Simulation summary

At the DFT-PBE level, a neutral Sb vacancy in a sheet of Bi1 Sb1 Sn1 Te4 (cell size N_atoms = 28) (remark: doubtful) shows an electron work function of 5.4 eV.
According to DFT-PBE, the (11-20) surface of B2NP [R3m] (7.3 Å film) has an IP of 5.0 eV.
At the DFT (r2SCAN) level, a two-dimensional crystal of S1 Se1 Ti1 (remark: doubtful) shows a density of states N(E) averaged over approximately E_F ± 0.4 eV of 0.175 states/eV per atom.
According to DFT-PBEsol, a neutral Cu interstitial in Pb5 S4 Se1 [C2/m, monoclinic] (30-atom supercell, referenced to the pure elements) has a formation energy of 1.3 eV.